[MACE-MPA-0 (machine-learned potential)] Co3Cu4 (R3m): C44 = 52.60 GPa, Poisson's ratio ν_H in the Hill approximation = 0.311, v_L (polycrystal) = 5.210 km/s, S-wave velocity of the polycrystalline material = 2.727 km/s, Debye temperature (elastic) = 402.3 K
[Stillinger-Weber (force field)] ZnHg3Te4 (P-43m): cell volume per atom = 32.3 Å^3/atom
[N12] Fe2Hf2Zn (P4/mbm): average DOS within approximately ±0.4 eV of the Fermi level = 1.105 states/eV per atom, degree of spin polarisation around E_F = -13.21 %, maximum spin magnetic moment on a single atom = 1.085 μ_B
[DFT (PBEsol)] Hf2MgNi9 (C2/m), Co on the Ni site (site 2 of 3), site fraction 1/27 (remark: doubtful): total spin magnetic moment of the cell = 4.648 μ_B